MACE-MPA-0 (machine-learned potential) predicts that FeHf2Ni9 [P4/mmm] has a shear modulus (Hill average) of 93.32 GPa, a Young's modulus (Hill average) of 240.2 GPa, an elastic constant C11 of 283.1 GPa, an elastic constant C12 of 137.9 GPa, an elastic constant C13 of 143.1 GPa and an elastic constant C33 of 275.4 GPa.
r²SCAN gives BaBrLaO2 [I4mm] (on the lattice of LaPbO2Br) a shear modulus (Hill average) of 23.07 GPa, a Young's modulus (Hill average) of 60.44 GPa, an elastic constant C11 of 113.8 GPa, an elastic constant C12 of 47.73 GPa and an elastic constant C13 of 30.67 GPa.